{"compound": "HfSnSi2O8", "space_group": "Immm", "method": "HSEsol", "remark": "doubtful: it includes the strain energy of another functional's geometry", "energy of mixing from SnSiO4 and HfSiO4 in the Cmmm structure [meV/atom]": 7.294}